Simulation summary

PET-MAD-S 1.6 (machine-learned potential) gives Cd₅Te₈Zn₃ (Cm, #8) a ΔE_f of -0.6 eV/atom.